Computed values

Compound, Symmetry, System, Functional, Remark, Result
amorphous Si3N4 with 4.3 NH2 and 4.3 NH per nm², -, "RuO4 adsorbed on a full inhibitor layer of hexafluoroacetylacetone (enol) (bound by Hhfac + NH2* → C5HO2F6* + NH3; 1.7 per nm²), 1.16 nm² cell", transition-state theory on r2SCAN+rVV10, not checked against measurements; one patch of a glass that a learned potential made; the slab has a lower form; with estimated vibrations, Arrhenius activation energy of molecular desorption (250 °C) 0.37 eV; log10 of the prefactor of molecular desorption in s⁻¹ (250 °C) 15.4; log10 of the rate constant of molecular desorption in s⁻¹ (150 °C) 10.9; log10 of the rate constant of molecular desorption in s⁻¹ (250 °C) 11.8; log10 of the rate constant of molecular desorption in s⁻¹ (350 °C) 12.4
clean (0001) surface of cobalt, -, "C atom (in C6H15NSi; bonded to H, N and 2 C; one of 2 alike) of reacted SiH3(NiPr2) (split into C6H15NSi (on Co) and 2 × H (on Co)), coverage 1.19 × 10¹⁴ cm⁻²", r2SCAN on r2SCAN+rVV10 geometries, other products may be lower, Bader charge of C (ground state) 0.39 e; range of the initial-state C 1s shifts over the like atoms (highest less lowest) 0.07 eV
Rh(CH2CHCH2) adsorbed on Rh(211), -, -, RPBE//rev-vdW-DF2, the same calculation in rev-vdW-DF2 missed its lab check, "formation energy (against Rh(s), CH4(g) and H2(g)) 2.90 eV"
Al-Sc compound Al3Sc, No. 221, "vacancy-mediated Cr diffusion, occupying the Al lattice site, associated with a missing Al atom", PBEsol on r2SCAN geometries, not checked against measurements, solute-vacancy binding energy (positive if they attract) -0.04 eV